According to r2SCAN, AuSiAs [C2] has a m_e* (2° from [10−1]) of 0.25 mₑ, a m_e* (9° from [101]) of 0.35 mₑ and an effective electron mass in the b direction of 0.54 mₑ.
According to r2SCAN, CaRh₄Sn₃Sr₂ [P-4m2] has a formation energy from the elements of -0.65 eV atom⁻¹.
At the r2SCAN+rVV10 level, NaC3H2O3N3·H2O [P-1] shows a density of states effective mass of holes of 18 mₑ, a valence-band effective DOS at room temperature of 1.9e+21 per cm³ and an energy separation ΔE to the next valence band of 0.01 eV.
At the r2SCAN level, Bi14Mo5O36 [C2] shows an electron effective mass m* of 7.70 mₑ.
At the r2SCAN+rVV10 shifted to the HSE06 gap level, Cl₈H₂KV [P-1] shows a theoretical offset of the absorption onset above the band gap of 0.01 eV, an optical absorption edge at 10 μm⁻¹ (direct transitions only) of 2.02 eV, a 589 nm absorption coefficient due to k-conserving transitions of 22 per μm and an ideal solar cell efficiency for a 0.5 μm thick absorber with direct absorption only of 23.9 %.
According to r2SCAN, Hf₄MnNiP₂ [Pm] has an average net Bader charge per Hf atom of 1.45 e, an average net Bader charge per Mn atom of -0.99 e, an average net Bader charge per Ni atom of -1.37 e and an average net Bader charge per P atom of -1.72 e.
According to r2SCAN, BiMg₂O₆P [Pnma] has a bulk modulus divided by modulus of rigidity of 1.91, a longitudinal elastic wave velocity (v_l) of 5.68 km/s, a sound velocity v_T (shear mode) of 3.15 km/s, an average acoustic velocity of 3.51 km/s, a Θ_D of 453 K and a minimum lattice thermal conductivity of 1.3 W/m-K.
According to HSE06, Cl₈NaPuSn₂ [P-1] has a theoretical energy band gap of 3.30 eV.
According to r2SCAN+rVV10, C₁₀H₁₀Cl₂ [P2₁] has a hull distance of 111 meV per atom, an E_coh of 4.81 eV atom⁻¹ and a density of 1.54 g/cm³.
According to r2SCAN, Y6ZnIn2 [P-62m] has an average net Bader charge per Y atom of 1.20 e, an average net Bader charge per Zn atom of -2.60 e and an average net Bader charge per In atom of -2.30 e.
According to r2SCAN, CrMn₃S₆ [R-3] has a site-projected magnetic moment of Cr of 3.04 μB and a site-projected magnetic moment of S of -0.08 μB.
According to r2SCAN+rVV10, C₂₀H₂₂Cl₂CuN₂O₂ [P-1] has an electron effective mass m* of 14.00 mₑ.
At the r2SCAN level, CoIrZr₂ [Amm2] shows a PDOS(E_F) of zirconium 4d orbitals per eV per atom of Zr of 0.69, a PDOS(E_F) of cobalt 3d orbitals per eV per atom of Co of 0.51 and a PDOS(E_F) of iridium 5d orbitals per eV per atom of Ir of 0.34.
According to r2SCAN, Th6Mn23-type Fe₂₃Zr₆ [Fm-3m] has a PDOS(E_F) of zirconium 4d orbitals per eV per atom of Zr of 0.51 and a PDOS(E_F) of iron 3d orbitals per eV per atom of Fe of 0.49.
According to r2SCAN, AmBaKO₄ [I4mm] has a modulus of the barium nuclear quadrupole coupling e²Qq/h of 52.0 MHz and a highest-frequency Ba NQR line of 26.0 MHz.
According to r2SCAN, LaPt2Ga5 [Immm] has a N(E_F) of 0.28 per eV per atom.
According to r2SCAN, AgCo₂Sc₅ [I4/mcm] has a site-projected magnetic moment of Co of 0.66 μB.
According to r2SCAN, BPt₆Zn₂ [Fm-3m] has a mean Bader atomic volume of platinum of 17.2 Å³, a mean Bader atomic volume of zinc of 10.7 Å³ and a mean Bader atomic volume of boron of 4.6 Å³.
At the HSE06 level, As₃Ba₂Cu [Fmmm] shows a theoretical energy band gap of 0.00 eV.
At the r2SCAN+U shifted to the HSE06 gap level, O₇Si₂Ti₂ [C2/m] shows a long-wavelength refractive index of 1.83, an optical permittivity ε_opt of 3.33, a refractive index n (λ = 589 nm) of 1.86, a long-wavelength Δn of 0.061, a birefringence value (Δn) at λ = 589 nm of 0.064 and an Abbe coefficient of 35.
At the r2SCAN level, Ag₂BaGeIn [Imm2] shows an unscreened Drude plasma energy of 3.99 eV, a minimum unscreened plasma energy over polarizations of 3.26 eV, a lowest plasmon excitation energy of 10.40 eV, a solar absorptance of an opaque sample of 47 %, a visible light transmittance of a 10 nm film of 21 % and a bandwidth of hyperbolic dispersion of 0.00 eV.
At the r2SCAN level, Ru₃Sb₂Sc₃Si [P-62m] shows a lightness (L*) of 75, a CIELAB a* of 2, a CIELAB yellow-blue coordinate b* of 0.00 and a CIELAB chroma of 2.
According to r2SCAN+rVV10, AsS₂Te [P1] has a m_e* at 5° from b of 0.15 mₑ, an electron effective mass at 6° from the normal to the bc plane of 1.4 mₑ and an effective electron mass at 4° to the c direction of 2.7 mₑ.
At the r2SCAN+rVV10 level, Au₂BrCs₄H [P2/m] shows a theoretical direct gap E_g^dir of 2.36 eV and a theoretical band gap with SOC of 2.29 eV.